DFT-r2SCAN predicts that Nb<sub>5</sub>BaO<sub>8</sub> (space group P4/m) has a calculated density of 6.71 g/cc, an energy above the convex hull of competing phases of -3 meV atom⁻¹, an E<sub>coh</sub> per atom of 6.79 eV per atom and a D(E<sub>F</sub>) of 0.13 per eV per atom.